Calculated properties

r²SCAN-D4/SMD//B3LYP-D4 predicts that the aqueous cleavage of the Si-N bond of SiF3-NHCH3 (a cluster model of SiCN) by HF (3 further explicit waters, etchant at 1 mol/L, associative path) (remark: this method missed its lab check) has a Gibbs energy of the fourth transition state relative to the separated reactants (Si-N breaks and 3 H transfers, 25 °C) of -17.8 kJ/mol and a Gibbs energy of the product complex relative to the separated reactants (25 °C) of -109.9 kJ/mol. ωB97M-V/SMD//B3LYP-D4 predicts that the aqueous cleavage of the Si-O bond of SiF3-OSi(OH)3 (a cluster model of SiO2) by OH⁻ (6 further explicit waters, etchant at 1 mol/L, associative path) (remark: this method missed its lab check; in ωB97M-V/SMD it lies below a neighboring minimum, so is no barrier from that side) has a Gibbs energy of the fourth transition state relative to the separated reactants (2 H transfers, 25 °C) of -38.4 kJ/mol and a Gibbs energy of the fifth transition state relative to the separated reactants (H transfer, 25 °C) of -39.7 kJ/mol. r²SCAN-D4/SMD//B3LYP-D4 gives Si–O bond cleavage in SiF3-OAl(OH)2(H2O) (aluminum silicate cluster model) by HF2⁻ in aqueous solution (3 further explicit waters, etchant at 1 mol/L, associative path) (remark: this method missed its lab check; includes the metal's uptake of water; the metal may hold too few waters; forms with a further bridge, which can be much lower, were left out) a Gibbs energy of the fourth transition state relative to the separated reactants (Si-O breaks, 25 °C) of -20.0 kJ/mol and a Gibbs energy of the product complex relative to the separated reactants (25 °C) of -35.5 kJ/mol. r²SCAN-D4/SMD//B3LYP-D4 predicts that the aqueous cleavage of the Si-O bond of SiF2-O in the ring SiF2O(SiH2O) (a cluster model of strained SiO2) by H3PO4 (3 further explicit waters, etchant at 1 mol/L, associative path) (remark: this method missed its lab check; in ωB97M-V/SMD it lies below a neighboring minimum, so is no barrier from that side) has a Gibbs energy of the fourth transition state relative to the separated reactants (H transfer, 25 °C) of -29.0 kJ/mol.